Relaxed structures from a DFT study of interstitial H in amorphous In-W oxide (In:W = 5:1)

They can include metastable forms and reference structures, such as a clean host or a free molecule. Learned potentials proposed many of the starting structures, and made any amorphous part.

A periodic cell (HIn50O105W10, charge +1), relaxed in r2SCAN:
166
Lattice="13.1291 0 0 0 13.1291 0 0 0 13.1291" pbc="T T T"
O 8.026 5.977 0.062
O 10.732 6.71 0.092
In 9.351 8.326 0.323
In 3.615 9.615 0.39
O 3.229 1.203 0.527
O 0.25 12.048 0.503
In 9.192 11.674 0.996
O 5.299 5.175 1.177
O 12.133 1.5 1.346
W 12.745 3.799 1.31
O 12.976 5.547 1.278
O 5.532 9.504 1.301
O 3.179 11.458 1.342
In 9.93 1.798 1.379
O 5.779 1.711 1.524
O 1.494 3.255 1.514
O 10.877 3.867 1.454
In 12.239 7.56 1.464
O 7.934 0.219 1.694
In 7.111 6.072 1.936
O 8.005 7.988 1.853
O 10.729 8.782 2.123
O 2.494 8.769 2.184
O 7.976 10.501 2.294
In 5.545 3.568 2.493
In 3.344 0.802 2.573
W 6.69 9.236 2.577
O 10.545 12.114 2.648
In 12.615 12.965 2.604
O 2.309 5.924 2.707
O 7.628 4.272 2.823
In 1.883 10.925 2.832
W 6.642 0.477 2.949
O 5.08 12.745 2.981
O 1.594 13.051 3.069
O 6.071 7.492 3.163
O 0.203 7.827 3.213
O 12.983 3.623 3.308
O 9.775 2.028 3.416
O 3.699 2.651 3.406
In 1.998 3.908 3.529
W 2.016 7.51 3.47
O 13.011 11.017 3.521
In 11.043 10.145 3.6
O 6.581 2.004 3.899
O 5.95 10.063 4.043
O 5.085 4.793 4.098
O 7.552 12.676 4.277
In 11.556 2.744 4.521
In 9.751 0.097 4.579
O 11.871 0.608 4.577
In 8.275 3.278 4.583
O 3.548 7.529 4.58
O 2.149 9.772 4.596
O 8.253 8.746 4.72
In 5.487 6.668 4.947
O 9.679 11.11 5.054
O 1.246 6.856 5.177
O 10.368 6.963 5.198
In 7.526 10.786 5.216
O 7.682 6.132 5.432
O 10.147 4.05 5.468
O 11.942 9.308 5.493
In 4.613 3.401 5.566
O 2.518 4.041 5.59
In 0.557 10.576 5.66
O 8.945 1.626 5.814
In 12.456 7.307 5.865
W 8.845 7.559 5.891
In 3.783 9.436 5.851
O 4.198 1.272 6.028
O 1.712 12.6 5.986
O 12.828 2.554 6.197
O 4.071 11.552 6.17
O 6.646 3.325 6.283
O 5.512 8.434 6.255
O 12.259 5.275 6.447
In 13.038 0.536 6.473
In 2.755 6.131 6.545
O 4.81 5.513 6.663
O 12.377 11.722 6.737
W 3.321 13.071 6.818
In 10.57 10.681 6.929
W 10.709 4.692 7.187
O 2.785 8.13 7.227
O 9.573 8.761 7.15
O 7.282 10.546 7.204
In 1.209 3.37 7.306
In 6.882 5.239 7.289
In 7.856 1.972 7.515
O 7.725 7.267 7.618
O 9.673 12.597 7.56
O 1.976 1.375 7.662
O 8.751 4.161 7.712
O 1.337 10.242 7.675
O 0.148 7.763 7.846
O 10.279 6.274 7.893
O 1.601 5.22 7.956
In 6.365 8.893 8.052
O 6.839 0.329 8.174
O 11.281 3.571 8.443
O 3.862 12.782 8.54
O 12.555 0.445 8.602
W 1.509 8.609 8.642
In 8.041 11.816 8.694
O 11.115 10.421 8.893
In 12.96 11.349 8.991
In 10.552 0.651 9.12
O 6.408 4.685 9.205
In 9.32 7.884 9.155
O 3.391 9.485 9.336
O 8.877 2.058 9.495
O 5.197 2.305 9.461
O 3.626 4.444 9.618
In 1.198 1.081 9.667
O 0.839 3.139 9.659
In 5.591 0.253 9.819
O 2.261 7.239 9.78
In 8.664 4.195 9.867
O 8.295 9.834 9.882
O 6.198 11.255 9.855
O 1.498 12.197 9.886
O 6.052 8.282 9.97
In 1.671 5.209 10.065
O 0.589 9.411 10.054
O 8.516 6.272 10.156
In 3.334 11.282 10.237
W 5.131 3.866 10.303
O 9.295 12.51 10.354
O 12.819 5.56 10.55
In 12.067 3.539 10.594
In 4.074 7.959 10.652
O 10.548 8.393 10.743
In 10.237 10.578 10.826
O 11.312 1.557 10.944
O 10.297 4.434 11.136
O 12.104 11.635 11.178
O 5.036 5.937 11.265
W 6.763 10.054 11.282
O 7.016 3.941 11.36
In 6.994 6.572 11.429
O 4.064 12.942 11.38
O 6.743 0.843 11.505
In 11.94 7.104 11.453
In 8.805 1.149 11.557
O 1.16 1.097 11.847
O 4.995 9.907 11.772
O 4.471 3.124 11.957
O 2.241 4.807 12.135
O 7.533 8.54 12.132
In 0.236 10.272 12.126
O 2.306 10.612 12.082
H 7.214 3.522 12.215
O 7.425 11.207 12.405
In 12.172 0.334 12.458
In 2.125 2.814 12.649
In 5.166 1.233 12.724
O 12.906 3.412 12.675
O 3.482 7.748 12.66
O 12.982 8.379 12.81
O 9.983 10.219 12.884
In 2.246 12.613 12.864
O 8.831 2.734 13.014
In 3.836 5.746 13.031
O 10.05 0.18 13.077
In 9.658 4.743 13.051

A periodic cell (HIn50O105W10, charge +1), relaxed in HSE06:
166
Lattice="13.1291 0 0 0 13.1291 0 0 0 13.1291" pbc="T T T"
O 7.991 5.894 0.063
O 10.71 6.743 0.086
In 9.361 8.371 0.364
In 3.617 9.594 0.377
O 3.229 1.197 0.537
O 0.255 12.075 0.492
In 9.213 11.684 0.991
O 5.271 5.181 1.209
W 12.75 3.808 1.309
O 12.959 5.548 1.281
O 5.521 9.448 1.318
O 3.16 11.407 1.329
O 12.14 1.502 1.352
In 9.956 1.815 1.361
O 10.885 3.873 1.44
O 5.771 1.717 1.528
O 1.485 3.264 1.518
In 12.24 7.568 1.461
O 7.892 0.183 1.669
O 8.015 7.937 1.843
In 7.106 6.042 1.938
O 10.756 8.806 2.127
O 2.513 8.742 2.205
O 8.002 10.437 2.206
In 5.539 3.567 2.506
In 3.341 0.832 2.582
W 6.711 9.208 2.555
O 10.555 12.109 2.644
In 12.633 12.964 2.593
O 2.301 5.916 2.738
O 7.613 4.258 2.843
In 1.904 10.924 2.847
W 6.629 0.454 2.931
O 5.058 12.756 2.962
O 1.613 13.045 3.048
O 6.119 7.48 3.186
O 0.219 7.811 3.197
O 12.982 3.625 3.305
O 9.781 2.02 3.394
O 3.687 2.671 3.4
In 1.992 3.914 3.537
W 2.02 7.501 3.478
O 13.027 11.03 3.507
In 11.069 10.153 3.609
O 6.586 1.968 3.884
O 6.03 10.067 4.006
O 5.109 4.794 4.115
O 7.548 12.643 4.233
In 9.749 0.095 4.534
In 11.569 2.728 4.5
O 11.867 0.613 4.564
In 8.257 3.238 4.572
O 3.537 7.526 4.594
O 2.144 9.793 4.607
O 8.277 8.73 4.798
In 5.489 6.685 4.957
O 9.694 11.124 5.054
O 1.243 6.873 5.189
O 10.4 7.006 5.163
In 7.555 10.773 5.224
O 10.152 4 5.465
O 7.724 6.13 5.479
O 11.963 9.323 5.479
In 4.619 3.426 5.581
O 2.525 4.042 5.588
In 0.554 10.597 5.661
O 8.918 1.591 5.787
In 12.465 7.331 5.86
W 8.896 7.538 5.935
In 3.736 9.447 5.893
O 4.17 1.282 6.044
O 1.684 12.638 6.013
O 12.828 2.561 6.197
O 5.479 8.475 6.243
O 4.013 11.571 6.186
O 6.644 3.317 6.276
In 13.005 0.544 6.471
O 12.223 5.314 6.468
In 2.755 6.141 6.553
O 4.817 5.535 6.658
O 12.363 11.73 6.721
W 3.297 13.096 6.839
In 10.56 10.703 6.941
W 10.681 4.693 7.143
O 9.595 8.775 7.179
O 7.275 10.574 7.205
In 1.223 3.36 7.302
In 6.894 5.232 7.292
O 2.784 8.128 7.252
In 7.878 1.964 7.51
O 7.697 7.299 7.629
O 9.662 12.595 7.6
O 1.985 1.391 7.697
O 8.729 4.098 7.722
O 10.108 6.281 7.717
O 1.319 10.227 7.671
O 0.159 7.762 7.857
O 1.629 5.197 7.956
In 6.363 8.911 8.022
O 6.856 0.359 8.222
O 11.257 3.659 8.451
O 3.863 12.788 8.542
O 12.538 0.449 8.583
W 1.502 8.608 8.659
In 8.033 11.825 8.711
O 11.127 10.475 8.895
In 12.967 11.355 8.974
In 10.555 0.619 9.165
O 6.386 4.65 9.183
In 9.273 7.888 9.16
O 3.353 9.502 9.363
O 8.909 2.036 9.525
O 5.153 2.293 9.502
In 1.148 1.101 9.677
O 0.817 3.154 9.652
O 3.631 4.452 9.656
In 5.58 0.246 9.834
O 2.267 7.239 9.776
In 8.678 4.167 9.865
O 6.038 8.318 9.939
O 8.303 9.834 9.88
O 6.215 11.26 9.87
O 1.477 12.222 9.86
In 1.667 5.211 10.065
O 8.506 6.245 10.131
O 0.587 9.405 10.054
In 3.291 11.306 10.232
W 5.135 3.86 10.307
O 9.294 12.502 10.383
In 12.07 3.558 10.598
O 12.83 5.576 10.59
In 4.082 7.971 10.639
O 10.575 8.389 10.672
In 10.246 10.566 10.816
O 11.398 1.552 10.93
O 10.298 4.431 11.139
O 12.105 11.626 11.193
O 7.029 3.907 11.324
O 5.077 5.943 11.262
W 6.765 10.037 11.269
In 7.025 6.564 11.441
O 4.06 12.925 11.389
O 6.722 0.827 11.523
In 11.929 7.122 11.457
In 8.768 1.13 11.57
O 1.192 1.107 11.847
O 5.017 9.88 11.786
O 4.499 3.143 11.979
O 2.265 4.79 12.133
O 7.558 8.523 12.108
In 0.241 10.28 12.123
O 2.297 10.624 12.078
H 7.233 3.516 12.186
O 7.42 11.173 12.392
In 12.181 0.331 12.455
O 3.487 7.736 12.638
In 5.157 1.25 12.731
In 2.127 2.814 12.664
O 12.907 3.423 12.688
O 12.957 8.401 12.811
O 9.983 10.229 12.87
In 2.255 12.611 12.88
O 8.853 2.725 13
In 9.665 4.746 13.045
In 3.866 5.737 12.999
O 10.056 0.194 13.079

A periodic cell (HIn50O105W10, charge +1), relaxed in r2SCAN:
166
Lattice="13.1291 0 0 0 13.1291 0 0 0 13.1291" pbc="T T T"
O 8.082 5.893 0.144
O 10.761 6.725 0.074
In 9.376 8.337 0.353
In 3.549 9.492 0.365
O 3.253 1.164 0.548
O 0.31 12.042 0.499
In 9.129 11.682 0.92
O 5.395 5.111 1.144
O 12.979 5.515 1.242
W 12.793 3.759 1.277
O 5.477 9.376 1.304
O 3.183 11.32 1.342
O 12.154 1.488 1.364
In 9.963 1.767 1.409
O 1.49 3.233 1.517
O 10.884 3.811 1.495
In 12.28 7.54 1.477
O 7.997 0.308 1.64
O 5.965 1.961 1.551
O 8.014 7.962 1.858
In 7.164 6.048 2.012
O 2.277 8.686 2.124
O 10.74 8.752 2.112
O 7.943 10.474 2.201
In 3.28 0.814 2.537
W 6.671 9.208 2.558
O 10.514 12.107 2.596
In 12.643 12.945 2.586
In 5.452 3.652 2.67
O 2.3 5.863 2.733
In 1.836 10.87 2.786
O 5.096 12.845 2.814
W 6.644 0.57 2.859
O 7.545 4.273 2.981
O 1.594 12.99 3.116
O 6.102 7.467 3.206
O 12.984 3.623 3.325
O 0.103 7.678 3.337
O 9.712 2.023 3.461
O 3.651 2.632 3.455
W 1.991 7.447 3.484
O 12.964 10.994 3.492
In 1.962 3.893 3.605
In 11.001 10.147 3.557
O 6.528 1.963 4.001
O 5.935 10.092 3.989
O 7.56 12.667 4.134
O 4.876 4.86 4.201
In 9.731 0.069 4.405
O 11.846 0.609 4.538
In 11.555 2.757 4.52
O 3.559 7.614 4.471
O 2.077 9.736 4.569
In 8.238 3.192 4.678
O 8.222 8.787 4.698
In 5.442 6.714 5
O 9.643 11.127 5.046
O 1.305 6.771 5.201
O 10.304 6.948 5.176
In 7.466 10.837 5.182
O 7.622 6.158 5.429
O 10.091 3.949 5.507
O 11.895 9.296 5.459
In 0.525 10.587 5.636
In 4.573 3.392 5.658
O 2.493 4.001 5.683
In 12.456 7.271 5.7
In 3.7 9.447 5.848
W 8.79 7.572 5.854
O 8.841 1.406 5.973
O 1.683 12.557 6.002
O 4.226 1.291 6.097
O 4.061 11.552 6.082
O 12.807 2.531 6.195
O 6.646 3.38 6.248
O 5.482 8.518 6.229
O 12.178 5.267 6.34
In 13.041 0.519 6.441
In 2.73 6.063 6.645
O 12.313 11.72 6.704
O 4.813 5.562 6.752
In 10.576 10.563 6.846
W 3.321 13.051 6.81
H 9.276 0.203 6.88
O 9.522 8.74 7.143
W 10.681 4.699 7.202
O 2.752 8.086 7.192
O 7.274 10.648 7.193
In 6.882 5.288 7.348
In 1.151 3.327 7.362
O 9.62 12.654 7.547
In 7.67 2.084 7.635
O 7.667 7.3 7.588
O 1.297 10.198 7.643
O 1.956 1.348 7.652
O 8.758 4.192 7.71
O 0.111 7.728 7.753
O 10.291 6.276 7.932
O 1.5 5.192 8.001
In 6.335 8.975 8.02
O 11.314 3.596 8.446
O 6.761 0.446 8.469
O 3.833 12.706 8.485
O 12.55 0.455 8.577
W 1.445 8.55 8.607
O 11.023 10.514 8.835
In 7.936 11.86 8.774
O 6.412 4.043 8.947
In 12.914 11.322 8.954
In 10.604 0.704 9.118
In 9.232 7.844 9.156
O 3.362 9.407 9.273
O 8.949 2.059 9.463
O 3.678 4.577 9.554
In 1.247 1.045 9.67
O 0.819 3.102 9.655
O 4.725 2.15 9.764
O 2.206 7.21 9.759
O 1.43 12.146 9.832
In 8.607 4.139 9.904
O 6.044 8.362 9.918
O 8.286 9.829 9.858
O 6.192 11.27 9.944
O 8.298 6.201 10.001
O 0.505 9.355 10.005
In 1.661 5.165 10.101
In 3.251 11.202 10.13
In 5.569 0.261 10.226
W 5.088 3.807 10.275
O 9.345 12.495 10.285
In 12.057 3.55 10.593
O 12.809 5.555 10.589
In 4.075 7.915 10.611
O 10.529 8.359 10.678
In 10.229 10.541 10.802
O 11.279 1.559 10.987
O 10.25 4.4 11.15
O 5.069 5.987 11.138
O 12.085 11.62 11.164
O 6.914 4.056 11.317
W 6.751 9.977 11.29
O 3.939 12.719 11.302
In 11.98 7.16 11.435
In 8.983 1.108 11.521
O 6.916 1.005 11.648
In 7.029 6.45 11.553
O 1.198 1.072 11.828
O 5.02 9.782 11.815
O 2.296 10.52 12.049
O 4.581 3.375 12.092
O 2.228 4.704 12.136
O 7.585 8.454 12.101
In 0.24 10.305 12.14
O 7.451 11.127 12.415
In 12.268 0.325 12.456
O 3.472 7.626 12.628
In 2.312 2.709 12.685
O 12.832 3.377 12.657
O 12.98 8.403 12.825
In 2.438 12.568 12.832
In 6.568 2.655 12.853
In 3.92 5.616 12.929
O 10.01 10.213 12.867
O 10.121 0.177 13.081
O 8.765 2.731 13.082
In 9.758 4.747 13.096

A periodic cell (HIn50O105W10, charge +1), relaxed in HSE06:
166
Lattice="13.1291 0 0 0 13.1291 0 0 0 13.1291" pbc="T T T"
O 10.722 6.744 0.052
O 8.045 5.831 0.173
In 3.569 9.503 0.349
In 9.362 8.359 0.386
O 3.238 1.166 0.548
O 0.32 12.069 0.481
In 9.155 11.673 0.92
O 5.334 5.157 1.2
O 12.937 5.504 1.249
W 12.775 3.755 1.267
O 5.476 9.358 1.327
O 3.171 11.311 1.319
O 12.156 1.487 1.369
In 9.975 1.76 1.399
O 1.463 3.24 1.503
O 10.871 3.802 1.482
In 12.259 7.534 1.451
O 7.986 0.27 1.641
O 5.989 1.957 1.56
O 8.011 7.926 1.864
In 7.142 6.027 2.031
O 10.753 8.761 2.112
O 2.39 8.678 2.16
O 7.968 10.426 2.156
In 3.291 0.828 2.529
W 6.688 9.194 2.55
O 10.536 12.084 2.593
In 12.67 12.939 2.568
In 5.447 3.644 2.657
O 2.28 5.868 2.748
In 1.881 10.88 2.804
O 5.095 12.847 2.8
W 6.651 0.539 2.858
O 7.537 4.258 2.996
O 1.619 12.99 3.099
O 6.131 7.471 3.235
O 12.972 3.611 3.317
O 0.15 7.726 3.253
O 9.718 1.997 3.444
O 3.636 2.653 3.412
W 1.989 7.455 3.475
O 12.997 10.999 3.472
In 1.946 3.893 3.578
In 11.049 10.139 3.557
O 6.537 1.921 3.996
O 6.008 10.089 3.979
O 7.565 12.633 4.119
O 4.941 4.842 4.211
In 9.744 0.045 4.377
O 11.855 0.601 4.521
In 11.558 2.719 4.487
O 3.516 7.562 4.539
O 2.089 9.759 4.577
In 8.212 3.147 4.662
O 8.24 8.749 4.822
In 5.437 6.724 5.002
O 9.671 11.118 5.042
O 10.362 7.018 5.119
O 1.245 6.805 5.192
In 7.514 10.81 5.197
O 10.084 3.9 5.49
O 7.688 6.138 5.476
O 11.931 9.315 5.459
O 2.476 4.014 5.641
In 0.538 10.614 5.636
In 4.559 3.42 5.669
In 12.448 7.296 5.77
O 8.845 1.383 5.936
W 8.869 7.53 5.925
In 3.665 9.452 5.886
O 1.656 12.593 6.011
O 4.181 1.31 6.077
O 4.008 11.57 6.093
O 12.758 2.545 6.212
O 5.438 8.528 6.227
O 6.619 3.334 6.281
In 13.016 0.535 6.446
O 12.14 5.291 6.4
In 2.711 6.093 6.596
O 4.792 5.566 6.721
O 12.314 11.734 6.683
In 10.6 10.562 6.845
W 3.295 13.078 6.806
H 9.282 0.178 6.873
W 10.623 4.672 7.14
O 2.731 8.093 7.213
O 9.563 8.749 7.191
O 7.269 10.643 7.198
In 1.139 3.346 7.333
In 6.883 5.277 7.303
O 9.61 12.649 7.55
In 7.712 2.03 7.611
O 7.641 7.32 7.618
O 1.277 10.188 7.64
O 1.937 1.379 7.652
O 8.701 4.094 7.725
O 10.036 6.275 7.659
O 0.106 7.726 7.804
O 1.557 5.181 7.988
In 6.33 8.966 7.993
O 6.792 0.424 8.467
O 11.239 3.692 8.469
O 3.819 12.746 8.466
O 12.528 0.463 8.563
W 1.446 8.552 8.633
O 11.032 10.598 8.83
In 7.941 11.836 8.782
In 12.931 11.328 8.941
O 6.366 4.362 9.04
In 10.595 0.654 9.142
In 9.187 7.864 9.174
O 3.33 9.422 9.302
O 8.957 2.031 9.484
O 0.762 3.124 9.625
In 1.198 1.078 9.657
O 4.933 2.205 9.74
O 3.623 4.516 9.671
O 2.208 7.215 9.765
O 1.422 12.187 9.8
In 8.601 4.127 9.9
O 6.025 8.39 9.896
O 8.297 9.823 9.872
O 0.524 9.376 10.008
O 6.215 11.271 9.964
In 1.633 5.173 10.099
O 8.417 6.202 10.092
In 3.223 11.234 10.109
In 5.596 0.259 10.225
W 5.114 3.859 10.314
O 9.345 12.474 10.296
In 12.037 3.552 10.594
O 12.792 5.562 10.61
In 4.082 7.929 10.613
O 10.595 8.381 10.578
In 10.252 10.532 10.795
O 11.304 1.534 10.982
O 10.228 4.331 11.175
O 5.094 6.002 11.18
O 12.098 11.607 11.179
O 6.946 4.009 11.337
W 6.758 9.963 11.287
O 3.947 12.73 11.274
In 11.954 7.168 11.435
In 8.993 1.096 11.525
In 7.06 6.426 11.565
O 6.937 0.944 11.667
O 1.216 1.101 11.808
O 5.043 9.767 11.829
O 2.298 10.549 12.04
O 4.606 3.373 12.115
O 2.237 4.705 12.148
O 7.593 8.433 12.088
In 0.255 10.308 12.143
In 12.279 0.32 12.447
O 7.447 11.09 12.418
O 3.458 7.643 12.612
In 2.327 2.72 12.688
O 12.804 3.386 12.661
In 6.574 2.591 12.841
O 12.955 8.415 12.813
In 2.45 12.582 12.817
In 3.909 5.641 12.936
O 9.998 10.202 12.852
O 10.132 0.169 13.085
O 8.765 2.691 13.089
In 9.732 4.73 13.096

A periodic cell (HIn50O105W10, charge +1), relaxed in r2SCAN:
166
Lattice="13.1291 0 0 0 13.1291 0 0 0 13.1291" pbc="T T T"
O 8.014 5.888 0.004
O 10.716 6.653 0.09
In 9.378 8.306 0.364
In 3.685 9.524 0.402
O 3.252 1.135 0.53
O 0.338 12.035 0.467
In 9.28 11.631 0.931
O 5.369 4.976 1.11
O 5.648 9.362 1.227
W 12.737 3.697 1.341
O 12.145 1.464 1.419
O 12.908 5.461 1.353
In 12.252 7.487 1.441
O 3.224 11.363 1.354
In 9.928 1.682 1.511
O 6.046 1.861 1.521
O 1.488 3.257 1.502
O 10.823 3.759 1.527
O 8.122 0.222 1.771
In 7.091 6.019 1.881
O 8.053 7.881 1.872
O 10.761 8.723 2.106
O 8.003 10.447 2.136
O 2.632 8.682 2.239
O 10.71 11.961 2.43
In 3.348 0.663 2.504
In 5.453 3.501 2.645
W 6.757 9.208 2.571
O 5.206 12.758 2.749
In 12.618 12.894 2.66
In 1.918 10.865 2.832
W 6.736 0.502 2.924
O 2.283 5.912 2.91
O 7.479 4.309 2.977
O 6.028 7.425 3.095
O 0.265 7.851 3.142
O 1.593 12.964 3.109
O 12.987 3.481 3.341
O 3.642 2.466 3.457
In 2.022 3.823 3.544
In 11.014 10.152 3.549
O 9.694 1.929 3.574
W 2.014 7.543 3.562
O 13.047 10.929 3.552
O 5.805 10.034 3.872
O 6.534 1.953 3.987
O 4.666 4.749 4.052
O 7.423 12.622 4.345
In 11.511 2.644 4.529
O 8.094 8.801 4.555
O 2.174 9.692 4.583
O 11.783 0.477 4.681
In 8.233 3.264 4.667
In 5.439 6.497 4.779
O 3.578 7.5 4.818
O 9.843 11.094 5.046
In 9.604 0.042 5.117
O 10.245 7.029 5.143
O 1.192 7.043 5.295
O 7.568 6.191 5.391
In 6.048 11.343 5.42
O 10.127 4.017 5.486
O 11.955 9.253 5.524
O 4.309 12.422 5.534
O 2.401 4.023 5.633
In 0.563 10.512 5.616
In 4.574 3.513 5.718
W 8.691 7.671 5.735
O 8.724 1.675 6.046
In 12.337 7.267 5.969
O 1.776 12.583 6.018
O 12.706 2.468 6.24
O 6.656 3.539 6.19
In 3.353 9.171 6.237
H 8.284 10.594 6.305
O 12.217 5.235 6.43
In 13.068 0.457 6.481
In 2.666 5.991 6.523
O 4.264 1.721 6.644
O 4.848 5.6 6.637
O 5.176 9.849 6.675
W 3.325 0.181 6.802
In 10.697 10.57 6.865
O 7.537 10.847 6.882
O 12.547 11.6 6.91
O 9.457 8.804 7.053
W 10.635 4.691 7.199
In 1.013 3.385 7.331
In 6.875 5.426 7.405
O 7.423 7.546 7.423
O 1.653 9.873 7.41
O 9.783 12.627 7.399
O 1.87 1.408 7.635
In 7.47 2.157 7.626
O 2.958 7.681 7.626
O 8.744 4.321 7.69
O 10.343 6.341 7.88
O 0.082 7.706 7.943
O 1.503 5.189 8.012
In 6.375 9.265 8.201
O 3.844 12.503 8.276
O 6.728 0.374 8.367
O 11.207 3.545 8.448
O 12.51 0.484 8.61
In 8.12 11.973 8.643
W 1.473 8.469 8.746
O 6.368 3.957 8.847
In 10.531 0.855 8.921
O 11.064 10.327 8.868
In 9.235 7.848 9.024
In 12.819 11.402 9.093
O 8.844 2.068 9.41
O 3.352 9.351 9.38
O 3.636 4.461 9.553
In 1.189 1.087 9.672
O 4.757 2.044 9.722
O 0.736 3.113 9.656
O 8.114 6.193 9.713
O 8.266 9.783 9.67
O 6.237 11.151 9.704
O 1.465 12.195 9.702
In 8.57 4.135 9.873
O 2.062 7.204 10.028
O 6.036 8.31 9.991
O 0.587 9.53 9.957
In 1.631 5.109 10.106
In 3.198 11.175 10.126
In 5.628 0.162 10.18
W 5.074 3.707 10.234
O 9.423 12.501 10.207
In 11.987 3.542 10.63
O 12.77 5.508 10.596
In 4.068 7.842 10.63
O 10.407 8.264 10.681
In 10.205 10.496 10.771
O 11.214 1.563 10.948
O 10.179 4.47 11.14
O 5.058 5.918 11.078
O 6.892 3.98 11.245
W 6.779 9.981 11.239
O 12.082 11.595 11.193
O 3.944 12.71 11.22
In 7.012 6.521 11.398
In 11.869 7.076 11.425
In 9.032 1.084 11.491
O 6.958 0.935 11.594
O 1.172 1.065 11.821
O 5.076 9.94 11.815
O 4.573 3.293 12.044
O 2.232 4.684 12.138
O 7.611 8.491 12.062
O 2.306 10.501 12.085
In 0.228 10.292 12.231
O 7.569 11.189 12.225
In 12.249 0.338 12.476
In 2.293 2.693 12.709
O 12.783 3.347 12.703
O 3.646 7.635 12.678
In 6.565 2.582 12.809
O 12.93 8.352 12.763
O 10.041 10.148 12.816
In 2.431 12.557 12.808
In 3.948 5.572 12.892
O 10.135 0.176 13.07
O 8.755 2.671 13.108
In 9.681 4.68 13.121

A periodic cell (HIn50O105W10, charge +1), relaxed in HSE06:
166
Lattice="13.1291 0 0 0 13.1291 0 0 0 13.1291" pbc="T T T"
O 8.782 2.641 -0.001
In 9.702 4.651 0.001
O 8.016 5.774 0.129
O 10.678 6.684 0.054
In 3.696 9.485 0.366
O 0.384 11.991 0.408
O 3.201 1.151 0.493
In 9.385 8.35 0.455
In 9.246 11.651 0.907
O 5.343 5.038 1.178
O 5.662 9.321 1.181
O 12.859 5.439 1.346
O 3.208 11.305 1.301
O 12.143 1.456 1.412
W 12.714 3.684 1.356
In 12.254 7.479 1.365
In 9.931 1.653 1.535
O 6.051 1.873 1.528
O 1.456 3.243 1.52
O 10.817 3.734 1.534
O 8.091 0.216 1.798
O 8.067 7.854 1.931
In 7.104 6.006 1.972
O 2.552 8.613 2.138
O 10.802 8.73 2.094
O 8.023 10.396 2.096
O 10.72 11.998 2.362
In 3.311 0.724 2.463
W 6.739 9.201 2.542
In 5.45 3.505 2.632
In 1.835 10.898 2.72
In 12.578 12.972 2.737
O 5.15 12.823 2.765
O 2.231 5.874 2.867
W 6.71 0.491 2.952
O 7.468 4.289 3.031
O 1.574 12.979 3.034
O 5.998 7.457 3.082
O 0.208 7.79 3.107
O 12.969 3.473 3.343
O 3.619 2.494 3.419
In 1.995 3.815 3.549
W 1.967 7.512 3.472
In 11 10.204 3.482
O 13.014 10.972 3.524
O 9.723 1.92 3.597
O 5.759 10.114 3.745
O 6.548 1.936 3.994
O 4.685 4.728 4.057
O 7.402 12.593 4.345
O 2.094 9.698 4.436
In 11.515 2.709 4.602
O 7.945 8.879 4.612
O 11.817 0.54 4.705
In 8.251 3.257 4.689
In 5.38 6.509 4.747
O 3.532 7.492 4.679
O 9.937 11.183 4.977
In 9.617 0.083 5.119
O 10.124 7.106 5.237
O 7.452 6.27 5.324
O 1.19 7.059 5.251
In 6.235 11.166 5.416
O 10.113 4.039 5.509
O 11.93 9.261 5.518
O 2.404 4.026 5.622
In 0.528 10.494 5.559
In 4.572 3.521 5.721
O 4.482 12.264 5.723
W 8.562 7.725 5.771
In 12.331 7.296 5.891
In 3.338 9.183 5.996
O 1.871 12.62 5.957
O 8.714 1.675 6.052
O 6.651 3.504 6.23
O 12.773 2.489 6.255
O 12.164 5.309 6.342
O 5.24 9.552 6.432
In 0.014 0.48 6.483
O 4.243 1.68 6.535
In 2.637 5.993 6.484
O 4.803 5.582 6.602
W 3.401 0.117 6.787
In 10.656 10.63 6.827
O 12.581 11.624 6.857
H 8.052 10.038 7.033
O 9.256 8.988 7.055
W 10.627 4.805 7.226
O 7.362 10.745 7.176
In 6.844 5.393 7.343
O 1.746 9.881 7.268
In 1.084 3.359 7.365
O 9.713 12.613 7.41
O 7.569 7.372 7.483
O 3.033 7.735 7.484
O 1.888 1.386 7.657
In 7.496 2.13 7.654
O 8.765 4.387 7.685
O 0.18 7.712 7.893
O 1.551 5.181 8.013
O 10.384 6.415 7.95
O 3.829 12.521 8.331
In 5.666 9.578 8.393
O 6.741 0.394 8.453
O 11.259 3.701 8.456
O 12.5 0.487 8.58
W 1.587 8.464 8.601
In 8.086 11.962 8.743
O 11.072 10.405 8.819
In 10.527 0.786 8.932
O 6.405 4.041 8.889
In 9.058 7.9 9.033
In 12.836 11.399 9.046
O 3.629 9.433 9.256
O 8.903 2.098 9.383
O 3.68 4.488 9.623
In 1.163 1.098 9.662
O 0.769 3.132 9.674
O 1.443 12.22 9.684
O 4.828 2.086 9.76
O 0.798 9.595 9.79
O 6.184 11.175 9.796
In 8.62 4.162 9.859
O 8.262 6.206 9.932
O 2.22 7.258 9.912
O 6.123 8.321 9.924
O 8.308 9.88 9.894
In 1.667 5.159 10.11
In 3.124 11.175 10.128
In 5.609 0.174 10.246
O 9.441 12.522 10.236
W 5.128 3.742 10.274
O 10.449 8.303 10.538
In 12.03 3.545 10.632
O 12.82 5.525 10.644
In 4.171 7.86 10.67
In 10.253 10.475 10.761
O 11.252 1.549 10.939
O 5.125 5.94 11.137
O 10.221 4.412 11.173
O 12.112 11.54 11.172
O 3.926 12.676 11.239
O 6.965 3.964 11.261
W 6.841 9.912 11.301
In 11.78 7.059 11.359
In 9.072 1.121 11.488
In 7.077 6.407 11.533
O 6.999 0.925 11.604
O 1.138 1.05 11.803
O 5.089 9.794 11.774
O 2.32 10.459 12.035
O 4.664 3.337 12.07
O 2.27 4.658 12.128
O 7.6 8.425 12.137
In 0.257 10.27 12.216
O 7.474 11.153 12.328
In 12.249 0.297 12.474
In 2.18 2.691 12.711
O 12.803 3.338 12.724
O 3.589 7.599 12.656
O 12.887 8.346 12.686
In 6.61 2.555 12.819
O 9.995 10.156 12.808
In 2.434 12.545 12.792
In 3.962 5.554 12.907
O 10.139 0.179 13.065
